Calculated properties

At the r2SCAN ΔSCF on r2SCAN+rVV10 geometries level, a surface Ti atom (bonded to H and 5 N; 0.1 Å below the adsorbate-free surface's top heavy atom) beside intact adsorbed SiH(NMe2)3 on clean TiN(100) surface (coverage 0.86 per nm²) (remark: its lab check passed, but had no case like this) shows a Ti 2p3/2 core-level shift with respect to the substrate line of 0.04 eV, a ΔBE_initial(Ti 2p3/2) vs. substrate peak of 0.09 eV and a final-state term of ΔE_B(Ti 2p3/2) relative to the substrate peak of -0.05 eV.

According to PBEsol ΔSCF on r2SCAN+rVV10 geometries, a surface Ti atom (bonded to 8 Si, and to N of the adsorbate; 0.1 Å above the adsorbate-free surface's top heavy atom) beside intact adsorbed SiMe2(NMe2)2 on clean C54-TiSi₂(001) (coverage 0.64 per nm²) (remark: its lab check passed, but had no case like this; the thin slab distorts; the surface is metastable, as it has a lower form) has a Ti 2p3/2 core-level shift with respect to the substrate line of 0.69 eV.